DFT results

HSE06+D3 gives a two-dimensional crystal of monoclinic ScSbSeTe2 in C2/m, monoclinic (1-layer) an electron affinity χ of 4.00 eV.